DFT results

formula; symmetry; case; method; remark; result
amorphous In-Ga-Zn oxide (In:Ga:Zn = 3:1:1); -; O atom (bonded to 1 In, 2 Ga and 1 Zn at 1.89 to 2.21 Å), defect-free, quenched sample 4; r2SCAN with semicore states; "such values missed their lab check; a learned potential made the glass"; NQCC C_Q for ¹⁷O -3.16 MHz
borophosphosilicate glass with a 3:2:14 molar ratio of boron to phosphorus to silicon (model composition Si28B6P4O75); -; reaction P=O + NH3 → P(NH2)-OH of one molecule with one P=O bond, at one 1.45 Å bond picked as typical, with the attacked P bonded to O at 1.45, O at 1.57, O at 1.57 and O at 1.60 Å, and the double bond's O to 1 P, in the product; r2SCAN+rVV10; the glass is a bond-switching model; "distance from the attacked P to the double bond's O 1.60 Å; P–N_mol distance at the attacked P 1.69 Å; N–H distance (N from the molecule, H the transferred atom) 2.16 Å; distance from the double bond's O to the transferred H 0.97 Å"
bare Cu(111); -; "RuO4 adsorbed on a full inhibitor layer of acetylacetone (enol) (bound by Hacac → C5H7O2* + ½ H2; 2.7 per nm²), less one molecule per cell,, 1.48 nm² cell"; optB88-vdW//r2SCAN+rVV10; "not checked against measurements; the inhibitors move aside, over an unknown barrier"; E_ads of the molecule (negative = bound) -3.13 eV
polar o-phase (Pca21) ZrO2 (001) film with 6 layers of metal ions and vacuum on both sides; -; bulk P ∥ c, 2 HCl/face taken up in a 27 Å² cell, P+ and P− faces as cut; HSE06 on r2SCAN+rVV10 geometries; "not checked against measurements; the film left that phase as it relaxed, and what it became depends on the search; rough, as the bare film leaves this phase"; ΔE per adsorbed HCl with respect to the clean film (negative when adsorption is favored) -1.297 eV
anatase TiO2 with 1 Er for Ti and 1 F for O in 8 formula units; -; lowest arrangement found, stress-free; DFT (LDA); "the same calculation in r2SCAN+rVV10 missed its lab check; these methods wrongly put other TiO2 phases below rutile"; ΔE vs. rutile -49.7 meV per formula unit
non-crystalline Ga-Zn oxide of metal composition Ga:Zn = 1:1; -; "Ga atom (bonded to 4 O; 2.52 Å from the defect) at interstitial H (charge -1; as a hydroxyl; nearest metals Ga at 2.4 Å, Ga at 2.5 Å, Zn at 2.5 Å, Ga at 2.7 Å and Ga at 2.9 Å)"; HSE06 on r2SCAN geometries; "such values missed their lab check; a learned potential made the glass; metals trap two of the electrons, and in HSE06 such forms are almost never as stable as charge +1; includes a lasting rearrangement of the glass; the sign means little, as η is near 1"; C_Q (e²qQ/h) of ⁷¹Ga -20.1 MHz
gas-phase EI fragmentation pathway PO(OH)2 + e⁻ → [PO(OH)]⁺ + OH + 2e⁻; -; -; ωB97M-V//ωB97X-D3(BJ); not checked against measurements; thermodynamic threshold energy at 0 K 13.22 eV
α-quartz SiO2; P3221; Sn on Si's site next to a vacancy of O, net spin 0 μB at charge +2 and 1 μB at charge +1; DD-r2SCAN; "it has rearranged away from the named sites; one charge is never the lowest (negative U); an unsure charge correction; other motions may carry the capture; the carrier changes its orbital on the way; one vibration describes it poorly; such barriers missed their lab check, and real ones can be far lower"; Marcus barrier for electron capture in charge state +2 1.60 eV